Computed values

With GGA-PBEsol, we obtain for ReSTe (P63mc) a mean density of states in a window of roughly ±0.2 eV centred on E$_{F}$ of 0.768 states/eV per atom.

With GGA-PBEsol, we obtain for IrCo$_{3}$ (No. 187) ((0001) biaxial strain, ε = -1%) a mean density of states in a window of roughly ±0.2 eV centred on E$_{F}$ of 1.217 states/eV per atom, a Fermi-surface average of v$_{F}$ of 2.681 10⁵ m/s, a degree of spin polarisation around E$_{F}$ of -3.50 %, a maximum local spin moment of 1.655 Bohr magnetons, a strain-induced change in total energy of 4.411 meV atom⁻¹ and a mean in-plane stress σ$_{∥}$ (positive = tensile) of -6.199 GPa.

With revPBE, we obtain for La6AlPb (P4/mmm) a mean density of states in a window of roughly ±0.2 eV centred on E$_{F}$ of 1.380 states/eV per atom.

With optB88-vdW, we obtain for Ni$_{6}$GeSi (No. 123) (remark: doubtful) a mean density of states in a window of roughly ±0.2 eV centred on E$_{F}$ of 0.485 states/eV per atom.

With revPBE+SOC, we obtain for B1 zirconium(III) nitride ((001) biaxial strain, ε = +3%) a mean density of states in a window of roughly ±0.2 eV centred on E$_{F}$ of 0.358 states/eV per atom and a Fermi-surface average of v$_{F}$ of 9.471 10⁵ m/s.

Calculations on Ge$_{2}$Al$_{2}$Se$_{5}$ (No. 164) with DFT-LDA (remark: doubtful) yield a mean density of states in a window of roughly ±0.2 eV centred on E$_{F}$ of 0.044 states/eV per atom.

With GGA-PBEsol, we obtain for LaFeSi (No. 129) (uniaxial strain ε = -3% along [001]) a mean density of states in a window of roughly ±0.2 eV centred on E$_{F}$ of 0.860 states/eV per atom, a strain-induced change in total energy of 3.592 meV atom⁻¹ and a uniaxial tensile stress (negative in compression) of -2.120 GPa.

Calculations on TiReSe$_{4}$ (No. 187) with r²SCAN yield a mean density of states in a window of roughly ±0.2 eV centred on E$_{F}$ of 0.466 states/eV per atom, a degree of spin polarisation around E$_{F}$ of 65.64 % and a maximum local spin moment of 0.683 Bohr magnetons.

With WC, we obtain for Ti$_{5}$NiBSi$_{2}$ (No. 38) ((001) biaxial strain, ε = +2%) a mean density of states in a window of roughly ±0.2 eV centred on E$_{F}$ of 0.950 states/eV per atom, a strain-induced change in total energy of 10.11 meV atom⁻¹ and a mean in-plane stress σ$_{∥}$ (positive = tensile) of 5.627 GPa.

Calculations on RuNiCu (No. 107) with GGA-PBEsol yield a mean density of states in a window of roughly ±0.2 eV centred on E$_{F}$ of 1.196 states/eV per atom, a Fermi-surface average of v$_{F}$ of 2.918 10⁵ m/s, an isotropic shear modulus μ (Hill approximation) of 93.65 GPa, an aggregate Young's modulus Y (VRH) of 247.5 GPa, a second-order elastic constant C$_{11}$ of 358.0 GPa and a second-order elastic constant C$_{12}$ of 169.7 GPa.

Calculations on Hf$_{3}$Zr$_{2}$N$_{5}$ (No. 166) ((0001) biaxial strain, ε = -1.5%) with vdW-DF-C09 yield a mean density of states in a window of roughly ±0.2 eV centred on E$_{F}$ of 0.319 states/eV per atom, a strain-induced change in total energy of 7.913 meV atom⁻¹ and a mean in-plane stress σ$_{∥}$ (positive = tensile) of -7.368 GPa.

With GGA-PBE, we obtain for CoAuSi$_{4}$ (No. 166) ((10$\bar{1}$0) biaxial strain, ε = -0.8%) a mean density of states in a window of roughly ±0.2 eV centred on E$_{F}$ of 0.349 states/eV per atom, a strain-induced change in total energy of 1.187 meV atom⁻¹ and a mean in-plane stress σ$_{∥}$ (positive = tensile) of -1.603 GPa.